Computed values

At the r2SCAN with spin–orbit coupling level, n-type conduction in orthorhombic SnInAuS3 (space group Cmcm) (remark: The undoped crystal's own electrons and holes change the coefficient by 10 μV/K or more up to 10¹⁸ per cm³ at 900 K, and the second set's often at heavier doping and lower temperature too. Those values hang on the gap, and on giving electrons and holes the same relaxation time. r2SCAN usually makes a gap too narrow. HSE06 gives these bands a gap of 1.26 eV) shows a highest power factor over relaxation time (300 K) of 13 ×10¹⁰ W/(m K² s), a highest power factor over relaxation time (600 K) of 31 ×10¹⁰ W/(m K² s) and a highest power factor over relaxation time (900 K) of 49 ×10¹⁰ W/(m K² s). According to DFT (r2SCAN), tetragonal Sn2CuZr (space group P4/nmm) (remark: without LO-TO splitting) has a top optical phonon of 203 cm⁻¹. According to DFT (r2SCAN), walstromite (Ca2BaSi3O9) has a rms displacement at 298 K (Ba, a) of 0.092 Å, a rms displacement at 298 K (Ba, b) of 0.105 Å, a rms displacement at 298 K (Ba, c) of 0.085 Å, a rms displacement at 298 K (Ca, a) of 0.086 Å, a rms displacement at 298 K (Ca, b) of 0.094 Å and a rms displacement at 298 K (Ca, c) of 0.085 Å. At the DFT (r2SCAN) level, orthorhombic Y3Si4 (space group Cmcm) (remark: has imaginary modes; without LO-TO splitting) shows a top optical phonon of 363 cm⁻¹. At the r2SCAN+rVV10 level, tetragonal In2CuAsTe2 (space group I-4m2) shows a mean phonon frequency of 127 cm-1, a Debye temperature of the mean phonon frequency of 244 K, a widest phonon gap of 12 cm-1, a zero point energy of 23.7 meV/atom and an isochoric specific heat at 298 K of 0.231 J/(g K). According to r2SCAN+rVV10, monoclinic WTeSe (space group C2/m) has a rms displacement along one axis at 0 K (W) of 0.029 Å, a rms displacement along one axis at 0 K (Te) of 0.035 Å and a rms displacement along one axis at 0 K (Se) of 0.038 Å. At the r2SCAN with spin–orbit coupling level, holes in rhombohedral carbon (space group R-3m) (remark: The undoped crystal's own electrons and holes change the coefficient by 10 μV/K or more up to 10²⁰ per cm³ at 300 K, up to 10²⁰ at 600 K and up to 10²⁰ at 900 K, and the second set's often at heavier doping and lower temperature too. Those values, of which some even have their sign reversed, hang on the overlap, and on giving electrons and holes the same relaxation time. r2SCAN can close a real gap. HSE06 gives these bands no gap) shows a Seebeck coefficient at 600 K (doping 1e+18 per cm³) of -3 μV/K, a Seebeck coefficient at 600 K (doping 1e+19 per cm³) of 3 μV/K, a Seebeck coefficient at 600 K (doping 1e+20 per cm³) of 50 μV/K and a Seebeck coefficient at 600 K (doping 1e+21 per cm³) of 34 μV/K. According to DFT (r2SCAN), Cu2MgSnS4 (space group I-42m) has a vibrational free energy (50 K) of 38 meV/atom, a vibrational free energy (100 K) of 34 meV/atom, a vibrational free energy (200 K) of 16 meV/atom, a vibrational free energy (298 K) of -11 meV/atom, a vibrational free energy (600 K) of -137 meV/atom and a vibrational free energy (1000 K) of -362 meV/atom. At the r2SCAN+rVV10 level, AsSBr (space group P21/c) (remark: without LO-TO splitting) shows a top optical phonon of 380 cm⁻¹. At the r2SCAN and r2SCAN+rVV10 level, triclinic AsS5F (space group P1) shows a static permittivity of 6. According to r2SCAN+U, rhombohedral Nb3TiO6 (space group R-3) has a mean phonon frequency (Ti) of 302 cm-1, a mean phonon frequency (Nb) of 247 cm-1 and a mean phonon frequency (O) of 440 cm-1. According to DFT (r2SCAN), monoclinic Sc2Ba3Ge4O14 (space group C2) has a largest shear thickness coupling k2 of 4.5 %, a largest clamped film e31f of 0.68 C/m² and a largest harvesting figure of 4.5 GPa. According to DFT (r2SCAN), rhombohedral KPO2NH (space group R-3) has an electronic permittivity of 2.46, an ionic permittivity of 3.24, a refractive index of 1.57, a birefringence of 0.019, a reflectance below the gap of 0.049 and an electronic polarisability of 6.11 Å³ per formula unit. At the hybrid DFT (HSE06) level, monoclinic V2Ba3Li2O7Cl4 (space group C2/m) shows an electronic permittivity of 3.13, a refractive index of 1.77, a birefringence of 0.041, a reflectance below the gap of 0.077 and an electronic polarisability of 33.2 Å³ per formula unit. According to HSE06 with spin–orbit coupling, holes in tetragonal AlCu2BiSe4 (space group I-42m) has a highest power factor over relaxation time (300 K) of 15 ×10¹⁰ W/(m K² s), a highest power factor over relaxation time (600 K) of 36 ×10¹⁰ W/(m K² s) and a highest power factor over relaxation time (900 K) of 55 ×10¹⁰ W/(m K² s). According to DFT (r2SCAN), monoclinic V3LaO9 (space group P2_1/m) has an electron Frohlich coupling of 4.91, an electron polaron binding of 291 meV, a hole Frohlich coupling of 6.96 and a mean longitudinal polar phonon of 57 meV.